At the DFT-HSE06 level, a lanthanum atom occupying a magnesium lattice site in MgZnO<sub>2</sub> [No. 26] (alloy with an ordered atomic arrangement) (remark: a further charge may be stable; this method missed its lab check) shows a highest stable charge q of 1 e and a minimum stable charge state of 0.00 e. According to finite-field PBEsol, those unreacted O-H bonds that were held in place (3 per cell) around the step O-H* + MoO2Cl2 → O-MoO2Cl* + HCl on a-InGaZnO<sub>4</sub> surface at a coverage of 6.9 OH/nm² (cell area 1.2 nm²) (remark: not checked against measurements; one small patch, and a learned potential made the glass; the product may have lower forms; each bond is taken as a local mode) has a total IR intensity of their stretching modes after the reaction step (electric field normal to the surface) of 46 km/mol. According to r²SCAN+rVV10, a shorted capacitor of polar (Pca21) Hf0.5Zr0.5O2 (001) between Ti-ended TiN(111) electrodes (8 cation planes thick, ordered alloy, rock-salt TiN strained to fit the film, abrupt single-domain model, polarization counted from cubic fluorite, with Pt in place of the metal of the electrode's first plane at its top interface, polarized toward the top interface) (remark: not checked against measurements) has a mean bulk cation–anion polar displacement along the out-of-plane direction of 0.29 Å. According to RPBE//r²SCAN+rVV10, the etch step (*N)2(*NH)SiF + HF(g) → (*N)(*NH)SiF2 + *NH (HF breaking the Si-N back bond (to *N)) on Si<sub>3</sub>N<sub>4</sub>(0001) (β phase) covered by NH<sub>2</sub> at 6.0 per nm² and NH at 6.0 per nm² (1.50 nm² surface cell) (remark: not checked against measurements) has a pre-reaction adsorption energy, negative for a bound state of -0.40 eV, an energy change from the separated reactants to the product of 0.89 eV and a ΔE<sub>rxn</sub> (separated reactants → product, most favourable site found) of 0.22 eV. At the DFT-HSE06 level, C on O's site next to Mg on Zr's site in monoclinic ZrO2 [P21/c] (charge +1, spin 1/2, on the O site with 3 Zr at a mean 2.09 Å, about C1 symmetry, nucleus: O with 1 C at 1.40 Å and 2 Zr at 2.12 to 2.17 Å, 1.4 Å from the atom with the most spin) (remark: this charge is never the stable one) shows a ¹⁷O A-tensor eigenvalue of smallest magnitude of 5.79 MHz, an oxygen-17 hyperfine interaction tensor eigenvalue with the middle absolute value of 8.46 MHz, a ¹⁷O A-tensor eigenvalue of largest magnitude of -36.3 MHz and a core spin-polarisation contribution to A<sub>iso</sub>(¹⁷O) of 10.5 MHz. According to B3LYP-D4/C-PCM, Cd–S bond oxidation in Cd(OH)(H<sub>2</sub>O)<sub>2</sub>-SH (CdS cluster model) by aqueous H<sub>2</sub>O<sub>2</sub> (3 extra explicit H2O, [etchant] = 1 M, multistep oxidation pathway) (remark: this method missed its lab check; the metal has fewer neighbors than in many solids, so may react far more easily than its film; the metal may hold too few waters; ωB97M-V's barriers on metals are below measured ones) has a ΔG(lower → upper point) at T = 25 °C using the barrier-determining pair from ωB97M-V of 99.2 kJ/mol. According to DFT-r2SCAN, an O atom (bonded to 2 In and 1 Ga at 1.82 to 2.18 Å) in amorphous In-Ga-Zn oxide (In:Ga:Zn = 2:1:2) (defect-free, quenched sample 6) (remark: such values missed their lab check; a learned potential made the glass) has a ¹⁷O C_Q of 4.67 MHz and an EFG asymmetry parameter η of 0.41. According to RPBE, a near-interface Hf-O bond (regular, non-defective) in the HfO<sub>2</sub>/GaAs(110) stack (1.8 Å into the amorphous HfO2 from interface 1, the upper (110) face of GaAs against HfO2, total charge 0, reaction: Hf-O + H2 → Hf-H + H-O) (remark: one path at one site in one model; the products have a lower arrangement; not checked against measurements) has a relative energy of the final state (zero: separated neutral site and H<sub>2</sub> gas molecule) of 1.71 eV. According to PBEsol ΔSCF on r²SCAN+rVV10 geometries, a B atom (in BH2; bonded to 2 H, and to 3 Co of the surface) of the adsorbed product of the step BH3 → BH2* + H* on pristine Co(0001) (adsorbed at a surface density of 1.19 × 10¹⁴ per cm²) (remark: its lab check passed, but had no case like this; the product may have lower forms) has a B 1s BE (vs. E<sub>F</sub>, one-point calibration to experiment) of 188.42 eV. According to r²SCAN ΔSCF on r²SCAN+rVV10 geometries, a Cl atom (in ClH2Si; bonded to Si; accepting 2 H bonds from O) of reacted SiH2Cl2 (split into ClH2Si (on O) and Cl (with no bond to the surface)) on (3OH + H<sub>2</sub>O)/AlN(0001) with one adsorbate on each top-layer Al (adsorbed at a surface density of 1.00 × 10¹⁴ per cm²) (remark: not checked against measurements; the slab has an unscreened polarization field; the surface is metastable, as it has a lower form; other products may be lower) has a Cl 2p3/2 BE shift (reference: Cl attached to Si in SiH<sub>2</sub>Cl<sub>2</sub> vapor) of -2.10 eV, a Cl 2p3/2 CLS in the initial-state approximation, relative to Cl bonded to Si in isolated SiH<sub>2</sub>Cl<sub>2</sub> molecules of -0.89 eV and a final-state contribution to the Cl 2p3/2 core-level shift relative to Cl bonded to Si in gas-phase SiH<sub>2</sub>Cl<sub>2</sub> of -1.21 eV. At the ωB97M-V/SMD//B3LYP-D4 with no outer waters level, the ligand-exchange equilibrium [Ga(H<sub>2</sub>O)<sub>6</sub>]³⁺ + C<sub>9</sub>H<sub>6</sub>NO⁻ ⇄ [Ga(C<sub>9</sub>H<sub>6</sub>NO)(H<sub>2</sub>O)<sub>4</sub>]²⁺ + 2 H<sub>2</sub>O in aqueous medium (ligand, in any protonation state: 8-hydroxyquinolinate) (remark: this method missed its lab check; the method's mean absolute error on like measurements is 9.3 log units) shows a log stability constant (log₁₀ K) at 25 °C of 27.5 and a standard Gibbs free energy of reaction at 25 °C of -157.2 kJ/mol. According to DLPNO-CCSD(T)/CBS//B3LYP-D4 plus ωB97M-V/SMD solvation, the scission of the B–O bond in the borosilicate glass model cluster B(OH)<sub>2</sub>-OSi(OH)<sub>3</sub> by aqueous HF<sub>2</sub>⁻ (no extra explicit waters, [etchant] = 1 mol/L, by an associative mechanism) (remark: this method missed its lab check; the change with temperature is unreliable; with so few waters the barrier may be far off) has a base-10 logarithm of the per-bond Eyring rate in s⁻¹ at 80 °C and an etchant concentration of 1 mol L⁻¹ of 4.1.